Computed values

- amorphous phase of In-Ga-Zn-O with 10:1:1 cation stoichiometry, O atom (neighbours In at 2.05 Å (which has 5 O), In at 2.09 Å (6 O), In at 2.10 Å (4 O); 2.18 Å from the defect) at an O vacancy (charge +2; the missing O was bonded to 4 In; nearest metals In at 2.2 Å, In at 2.4 Å, In at 2.7 Å, In at 2.8 Å and In at 3.5 Å): r2SCAN with half a core hole (remark: such values missed their lab check; a learned potential made the glass) ΔE_onset (O K-edge XAS, relative to the same atom without the defect) 0.04 eV, shift in the center of gravity of the O K-edge absorption relative to the same atom without the defect -0.03 eV
- monoclinic zirconium(IV) oxide (P21/c), Sc-for-Zr substitution next to a Ta-for-Zr substitution, ground-state structure at each charge state q: HSEsol (remark: not checked against measurements) P_min (q = 0), lowest principal value of the elastic dipole tensor Pij (P > 0 for expansion) -8.2 eV, median of the three elastic dipole tensor eigenvalues for the defect with charge 0 (positive when the crystal tends to expand) -5.9 eV, elastic dipole tensor, max. principal value (q = 0, > 0 for expansion) -4.2 eV
- parallel bilayer of CdBr2 in AbC CaB stacking, bottom-up stacking notation, uppercase anions: optB86b-vdW (remark: not checked against measurements; sensitive to the choice of valence shells) stacking energy relative to AbC AbC 66.96 meV per unit cell, distance from the top atomic plane of the lower layer to the bottom atomic plane of the upper layer 3.801 angstrom
- Ru(0001) + 1/4 ML O (hcp hollows, 2×2), band of the antisymmetric Ru-C stretch of CH bonded to two C and Ru (the lower in wavenumber of 2 such; 3 modes per cell) at the reacting site after the step RuCp2 → C10H9Ru* + H* (RuCp2 dissociates at a C-H bond of a ring), lateral cell size 1.0 nm²: PBEsol (remark: such values missed their lab check in r2SCAN+rVV10; the product may have lower forms) ω_harm (intensity-weighted mean) 409 cm-1
- TiO2 (anatase, 16 f.u.) with V on 1 of the Ti sites and N on 1 of the O sites, most stable configuration found, fully relaxed, Pm symmetry, ideal anatase axes, a ≤ b: PBEsol (remark: not checked against measurements; includes local shifts around the defects) avg. Ti polar shift ∥ a 0.000 angstrom, average polar displacement of Ti along b 0.003 angstrom, mean polar off-centring of titanium along the c axis 0.003 angstrom, formal-charge ionic polarization 4.6 μC/cm²
- ligand-exchange pathway from SiH2I2 + BBr3 to SiHBrI2 + BHBr2 in the gas phase: ωB97M-V//ωB97X-D3(BJ) (remark: not checked against measurements) Δ‡H at 298 K (singlet PES, referenced to separated reactants) 77.8 kJ/mol
- ligand-exchange pathway from NbHF4 + BH3 to NbH2F3 + BH2F in the gas phase: PBE0-D3(BJ)//ωB97X-D3(BJ) (remark: not checked against measurements) molar reaction enthalpy ΔrH at T = 298 K 21.8 kJ/mol
- O vacancy near the interface of amorphous HfO2 on one-layer WSe2, site in the amorphous HfO2 film, 5.2 Å off interface 1, CN = 4 (Hf): r2SCAN+rVV10 (remark: one site in one model; a metastable level in HSE06; a nearby site is lower; a lower state of another sort isn't counted; a lower structure may be missing; the same calculation in HSE06 missed its lab check) +2/+1 transition energy above the valence-band top of single-layer WSe2 0.92 eV
- amorphous phase of In-Ga-Zn-O with 1:3:2 cation stoichiometry, O atom (bonded to 1 In, 1 Ga and 1 Zn; 3.18 Å from the defect) at an O vacancy (charge 0; the missing O was bonded to 1 In, 2 Ga and 1 Zn; nearest metals In at 1.6 Å, Ga at 2.0 Å, Zn at 2.1 Å, Ga at 2.2 Å and Zn at 3.6 Å): LAK on r2SCAN geometries (remark: such values missed their lab check; a learned potential made the glass) NQCC C_Q for ¹⁷O 4.22 MHz
- bare Pd(111) following oxygen adsorption, 15.3 × 10¹⁴ cm⁻² O added, removal of one surface atom as Pd(g), lateral cell area of 0.79 nm²: RPBE//r2SCAN+rVV10 (remark: not checked against measurements; a rebuilt layer, which a real surface needn't reach; an upper bound; its electronic state is in doubt; r2SCAN+rVV10's magnetism here may be an artefact) lowest-energy removal cost among the sites examined, any ligands taken off the surface 3.14 eV
- wurtzite GaN (P63mc), Mn on Ga's site next to P on N's site, charge +2, spin 1, about C3v symmetry, nucleus: P with 1 Mn at 2.16 Å and 3 Ga at 2.27 Å, part of the defect, 2.16 Å from the atom with the most spin: r2SCAN on HSE06 geometries (remark: the isotropic part lacks core polarization) ³¹P Fermi contact hyperfine constant -33.7 MHz, dipolar ³¹P hyperfine coupling T (A∥ = A_iso + 2T) -14.0 MHz
- zirconium(IV) carbide (Fm-3m), Si diffusion by exchange with a vacancy, substitutional on the Zr site, paired with V_Zr: optB86b-vdW on r2SCAN geometries (remark: not checked against measurements) vacancy–solute binding energy, positive for attraction 2.50 eV
- monoclinic P21/c ZrO2 doped with 12.5% Ce on the cation sites, +2% biaxial strain relative to the polar phase's (001) plane, lowest-energy orientation for this phase, one Zr28Ce4O64 SQS cell: r2SCAN+rVV10 (remark: not checked against measurements) energy relative to the polar orthorhombic Pca2_1 film -40.9 meV per formula unit
- bare AlN(10-10) surface, C atom (in C4H12NSi; bonded to 3 H and N; one of 2 alike) of reacted SiMe2(NMe2)2 (split into C4H12NSi (on Al and N) and C2H6N (on Al)), surface concentration Γ = 1.08 nm⁻²: r2SCAN ΔSCF on r2SCAN+rVV10 geometries (remark: not checked against measurements; other products may be lower) C 1s photoemission peak shift on the binding-energy scale, taking C coordinated to 3 H and one N in vapor-phase SiMe2(NMe2)2 as zero -0.03 eV
- perovskite cell of 8 BaZrO3 units with 4 of its zirconium atoms replaced by hafnium, space group P42/mmc, single quasi-random configuration, relaxed stress-free cell: r2SCAN+rVV10 (remark: not checked against measurements) normalized projection of the VBM onto O atoms 0.99, fractional contribution of zirconium to the conduction band edge 0.59, fractional contribution of hafnium to the conduction band edge 0.30, fractional contribution of barium to the conduction band edge 0.07
- fluorinated monoclinic HfO2(-111) surface (18.3 F/nm²), Si atom (bonded to 3 H and N; Si-N 1.70 Å) of intact adsorbed trisilylamine, surface concentration Γ = 0.76 nm⁻²: HSE06 ΔSCF on r2SCAN+rVV10 geometries (remark: not checked against measurements; the surface is metastable, as it has a lower form; a bond of the surface opens) chemical shift of the silicon 2p3/2 binding energy relative to silicon bound to 3 H and N in SiH3(NSi2H6) vapour 0.14 eV
- thermal ALD of NiSi2 from NiCp(NO) first and SiH4 second, on an Si-terminated NiSi2(111) surface, doses: 10 Pa for 2 s then 100 Pa for 10 s, with 5 s purges: a mean-field microkinetic model on r2SCAN+rVV10//rev-vdW-DF2 (worse than guessing on published processes) (remark: this model missed its lab check; growth from the precursor alone may be false; the model has no sink for the precursor's carbon, so any that stays limits growth; saturation is unsure, as dense layers rebuild the surface; no growth of NiSi2, with solid SiO2 favoured; that may be false, as this functional puts deposition too far uphill; not yet steady) net GPC (Si, 300 °C) 0.020 atoms/nm²
- monoclinic β-Ga2O3 (C2/m) with 1.67% of the Ga atoms replaced by Ti (6.3×10²⁰ cm⁻³), neutral dopants periodically arranged on sites with 6-fold oxygen coordination, undoped lattice constants from r2SCAN, SOC omitted: TASK on r2SCAN geometries (remark: not checked against measurements) mean energy of the second-lowest minority-spin Ti d level in the conduction band relative to the VBM 6.77 eV, second-lowest minority-spin Ti d conduction-band level, bottom above the VBM 6.70 eV, top of the second-lowest minority-spin Ti d level in the conduction band above the valence band edge 6.88 eV, filling of the second-lowest minority-channel Ti d resonance in the conduction band 0.0 %, share of the second-lowest minority-spin Ti d level in the conduction band residing on Ti 62 %
- α-aluminum(III) oxide, Ge-for-Al substitution next to a Hf-for-Al substitution, ground-state structure at each charge state q: DD-r2SCAN (remark: the supercell may bias an open shell's anisotropy; not checked against measurements) lowest principal value of the force dipole tensor at defect charge q = -1, Fermi level at the top of the valence band (positive when it dilates the crystal) 20.0 eV, elastic dipole tensor, middle principal component, q = -1, EF at VBM, positive if the defect expands the lattice 50.5 eV, largest principal elastic dipole component, q = -1, Fermi level referenced to and set at the VBM (positive sign for lattice dilation) 50.5 eV
- GaN in the flat-layer P6_3/mmc-type hexagonal structure (planarity imposed), with Be on 16.7% and Ti on 16.7% of cation sites, cell and ions relaxed to zero stress, single Ga32Be8Ti8N48 SQS cell: HSE06 on r2SCAN+rVV10 geometries (remark: this method missed its lab check) theoretical energy gap (counting any defect levels) 1.87 eV
- α-cristobalite SiO2(101) with 4.9 single silanols per nm², reaction Y-O-H* + ZnEt2 → Y-O-ZnEt* + C2H6 (next cycle's ligand exchange; following O-H* + YCp3 → O-Y(C5H5)2* + CpH and then O-Y(C5H5)2* + H2O → O-Y(C5H5)(OH)* + CpH and then O-Y(C5H5)(OH)* + H2O → O-Y(OH)2* + CpH; the grafted Y is bonded to three O and one OH of the surface), 1.63 nm² cell: transition-state theory on r2SCAN+rVV10 (remark: this method missed its lab check on barriers; a surface group had already gained or lost an atom, unlike in the equation; the reference surface relaxed to a lower form; the starting fragment isn't quite the equation's) decadic logarithm of the unimolecular rate constant (s⁻¹) for reaction of the adsorbed complex at 400 °C 3.8
- amorphous phase of In-Ga-Zn-O with 3:1:1 cation stoichiometry, O atom (neighbours Zn at 1.94 Å (which has 3 O), Zn at 2.10 Å (4 O), In at 2.11 Å (5 O), In at 2.12 Å (5 O); 3.13 Å from the defect) at an O vacancy holding one H (charge +1; as H on metal; the missing O was bonded to 3 In and 1 Zn; nearest metals In at 2.1 Å, In at 2.2 Å, Zn at 2.6 Å, In at 2.7 Å and Zn at 2.9 Å): r²SCAN (remark: such values missed their lab check; a learned potential made the glass) NQCC C_Q for ¹⁷O -2.31 MHz, asymmetry ηQ of the quadrupole coupling tensor 0.60
- reaction of SiCl2(CH3)2 with HCl to form SiCl3CH3 and CH4 in the gas phase: transition-state theory with Eckart tunneling on PBE0-D3(BJ)//ωB97X-D3(BJ) (remark: the same calculation in ωB97M-V missed its lab check on rates) log10 of the high-pressure-limit rate constant (cm³ molecule⁻¹ s⁻¹) at 100 °C -37.5, log10 of the high-pressure-limit rate constant (cm³ molecule⁻¹ s⁻¹) at 200 °C -32.4, log10 of the high-pressure-limit rate constant (cm³ molecule⁻¹ s⁻¹) at 300 °C -29.0, log10 of the high-pressure-limit rate constant (cm³ molecule⁻¹ s⁻¹) at 400 °C -26.7
- reaction CH3OH* → CH3* + OH* on Rh(111) precovered with 1.9 (Cp) per nm², simulation cell of 1.57 nm² in the surface plane: RPBE//rev-vdW-DF2 (remark: a lower path, on which other bonds change too, may exist) forward barrier Ea,fwd, referenced to the adsorbed reactant 2.32 eV, reverse barrier referenced to the products adsorbed separately 2.16 eV, apparent activation energy relative to the gas-phase reactant 2.32 eV